Simulation summary

crystal; space group; system; theory; remark; result; measured
Sm2Bi4O9; P2/m; -; r²SCAN; -; volume 17.5 Å³/atom; -
Au3Ag-covered Au(111) at P = 100 Pa and T = 150 °C; -; -; RPBE; -; "lowest exchange energy with the second layer -0.10 eV; barrier of O + H 0.76 eV; barrier of OH + H 0.33 eV"; -
tetragonal EuRu2P2; I4/mmm, tetragonal; face: (0 0 1); a learned potential, on slabs that it relaxed and DFT didn't; -; "mean surface energy of the equilibrium shape, from slabs that a learned potential relaxed and DFT didn't 1.57 J/m²; share of the equilibrium shape on its main form of face, from slabs that a learned potential relaxed and DFT didn't 30 %; flatness of the equilibrium shape, from slabs that a learned potential relaxed and DFT didn't 1.75; elongation of the equilibrium shape, from slabs that a learned potential relaxed and DFT didn't 1; sphericity of the equilibrium shape, from slabs that a learned potential relaxed and DFT didn't 0.92; share of the equilibrium shape on {001}, from slabs that a learned potential relaxed and DFT didn't 21 %"; -
BaLuInTe4; Pnma; -; r2SCAN+rVV10; -; "density 6.66 g/cm³; cohesive energy 4.10 eV/atom"; -
ZnTe–ZnSe alloy (1% ZnSe) with P and Cl doping concentrations of 10^19.85 and 10^16 cm⁻³, respectively, grown at 1000 °C with anion share 0.45; -; -; VASP (PBEsol); -; "log10 of the holes per cm³ 19.85; acceptor level 0.0453 eV; log10 of the solubility per cm³ 20.17; supersaturation -0.181 eV"; -
tetragonal ZnS; P42/mnm, tetragonal; -; r2SCAN+rVV10; -; "density 3.98 g/cm³; cohesive energy 3.29 eV/atom"; ZnS (phase not stated): density 4.1 g/cm³, cohesive energy 3.18 eV per atom (printed per chemical bond, four bonds per atom pair)
rhombohedral BaAg4S3; R-3m, rhombohedral; -; r2SCAN+rVV10; -; formation energy -0.68 eV/atom; -
Sc2Rh4PtB2Te; P4/mbm; -; GGA-PBEsol; -; "density 10.03 g/cm³; states at Fermi level 0.54 per eV per atom"; -
CrB-type ThIr; -; (010)-oriented surface; r²SCAN; -; adsorption energy of whole CH4 in r2SCAN -0.09 eV; -
orthorhombic La2YIr3Sn3; Amm2, orthorhombic; (010)-oriented surface; GGA-PBE; -; work function 2.89 eV; -
hexagonal CaLa3Ru2; P6/mmm, hexagonal; -; r²SCAN; -; magnetic moment 0.00 μB/atom; -
tetragonal NaHf3Pd4Pt; P4/nmm, tetragonal; -; r2SCAN+rVV10; -; magnetic moment 0.00 μB/atom; -
tetragonal LuOs2Si2; I4/mmm, tetragonal; -; r2SCAN+rVV10; -; volume 16.1 Å³/atom; -
orthorhombic KLiO; Cmce, orthorhombic; -; r²SCAN; -; "density 2.36 g/cm³; cohesive energy 3.32 eV/atom"; -
rhombohedral TbZrP2; R-3m, rhombohedral; -; r²SCAN; 4f moments left out; magnetic moment 0.00 μB/atom; -
TiTc4OsN2; P-6m2; -; r²SCAN; -; magnetic moment 0.00 μB/atom; -